With EAM (force field), we obtain for the (010) face of Ag2Au4Pd5 in P-1, no. 2 (d_slab = 9.6 Å) a surface formation energy of 1.41 J/m².

Calculations on the (110) face of Ru2MoHf3 in P4/mmm, no. 123 (d_slab = 6.8 Å) with r2SCAN+SOC (remark: doubtful: it includes the strain energy of another functional's geometry) yield a surface formation energy of 2.55 J/m².

With LDA, we obtain for the (11-20) face of InTi4MgN2 in P-6m2, no. 187 (d_slab = 7.6 Å) (remark: doubtful: it includes the strain energy of another functional's geometry) a surface formation energy of 2.31 J/m².

With r2SCAN, we obtain for the (11-20) face of RhCoLa2O6 in R-3, no. 148 (d_slab = 8.4 Å) a surface formation energy of 1.18 J/m².